Simulation summary

α-cristobalite SiO2(101) with 4.9 single silanols per nm², band of the Si-O stretch of O bonded to Hf and Si (mixed with the umbrella of SiH3 bonded to O; antisymmetric Hf-O stretch of O bonded to Hf and Si; the lower in wavenumber of 2 such; one mode per cell) at the reacting site after the step Hf-O-H* + SiH3(NiPr2) → Hf-O-SiH3* + HNiPr2 (earlier: HfCl4 binds at O-H and loses Cl as HCl, then H2O replaces the grafted group's Cl with OH, releasing HCl (three times)), 1.6 nm² cell by GGA-PBEsol (remark: such values missed their lab check in r2SCAN+rVV10; the product may have lower forms) -> ν̃_harm 1002 cm^-1
clean Ru(0001) surface, band of the C-H stretch of CH3 bonded to N (the lower in wavenumber of 2 such; 2 modes per cell) at the reacting site before the step NMe2* → MeN=CH2* + H* (earlier: NMe2 is adsorbed alone), 1.0 nm² supercell by r²SCAN+rVV10 (remark: such values missed their lab check in r2SCAN+rVV10) -> intensity-weighted ⟨ν̃_harm⟩ 2789 cm^-1, anharmonic frequency (Morse estimate) 2624 cm^-1, harmonic frequency with H replaced by D 2029 cm^-1
hafnium oxide [Pca2₁, No. 29], silicon-vacancy pair (Si_Hf–V_Hf), charge -4, C1 symmetry, local vibrational mode: the highest of 3, mainly a stretch of O-Si by PBEsol at r²SCAN's lattice (remark: its lab check passed, but had no case like this) -> ν_harm 1025 cm^-1